| Crystal | Symmetry | Case | Functional | Remark | Result |
|---|---|---|---|---|---|
| ZnCdMgO3 | P-4m2 | - | PBE0 | - | calculated largest gap near EF 2.967 eV; calculated gap between the highest occupied and lowest unoccupied levels 2.967 eV |
| CdBaS2 | Pnma | neutral barium vacancy, calculated in a cell of 32 atoms | HSE | doubtful: the moment doesn't fit the electron count, so bands are partly filled on this k-mesh | calculated largest gap near EF 1.820 eV; calculated gap between the highest occupied and lowest unoccupied levels 0.000 eV; net magnetic moment of the simulation cell (spin only) 1 μ_B; largest single-site spin moment (m_max) 0.575 μ_B |